MnP-type zirconium monotelluride | HSE06 | mean density of states in a window of roughly ±0.2 eV centred on EF 0.320 states/eV per atom
Y₂VAsO₈ (I-4m2) | r2SCAN | ΔHf -3.00 eV/atom
TaNb₂Mo₅ (I4/mmm), neutral Mo-on-Nb antisite defect (MoNb), 32-atom supercell, elemental reference states | PBEsol | E_form 0.15 eV
hexagonal NdH₃O₃ | PBEsol | unit-cell edge length a 6.366 angstrom | unit-cell edge length c 3.662 angstrom [observed: a = 6.421, c = 3.74 Å (Y(OH)3 type)]
BaCu₂P₂ (P4/nmm) | MACE-MPA-0 (machine-learned potential) (remark: without LO-TO splitting) | ω_max(Γ) 236 cm^-1
TiNb₂WC₂ (Pm), Si substituting for C (SiC) (next to 5 Nb and 1 Ti), sublattice concentration 1/8 | r2SCAN+D3(BJ) (remark: doubtful: it includes the strain energy of another functional's geometry) | energy of substitution 3.51 eV
MnGa2SbO8 (Cmmm) | HSE06 | mean density of states in a window of roughly ±0.4 eV centred on EF 0.100 states/eV per atom | spin polarization ratio near the Fermi energy 99.73 % | largest on-site spin moment 2.664 Bohr magnetons
Sc₂Ru₃Al (Cmmm), (010) face, 13.1 Å thin film | LDA | calculated energy band gap 0.00 eV
ScAuGa (P6₃/mmc), (11-20) face, 4.4 Å thin film | PBEsol | mean density of states in a window of roughly ±0.2 eV centred on EF 0.992 states/eV per atom
Cd₆SeTe₅ (P1), Br substituting for Se (BrSe), sublattice concentration 1/4 | PBEsol | energy of substitution 0.53 eV
RuCoGa2 (Fm-3m) | PBEsol+DMFT | largest lasting magnetic moment of any d shell in the paramagnetic regime 0.148 Bohr magnetons | maximum short-time (τ = 0) d-shell moment 1.418 Bohr magnetons | quasiparticle mass enhancement 1.312
LiGaI₄ (lithium tetraiodogallate) (I-4), neutral missing Li atom (VLi), 48-atom supercell, elemental reference states | PET-OMat-S (machine-learned potential) | E_form 2.63 eV
Na2TaNbSe3Te (Cm) | r2SCAN | calculated energy band gap 0.68 eV
PdIn₂ (Fm-3m), (111) face, 11.0 Å thin film | LDA (remark: doubtful: it includes the strain energy of another functional's geometry) | specific surface energy 0.95 J/m^2
MgPb₂S₂Se (I4/mmm), neutral missing Pb atom (VPb), 30-atom supercell, elemental reference states | HSE06 (remark: doubtful: it includes the strain energy of another functional's geometry) | E_form 2.86 eV
Sr₂MgPd₃Ge₄ (P-4m2) | BEEF-vdW | mean density of states in a window of roughly ±0.4 eV centred on EF 0.486 states/eV per atom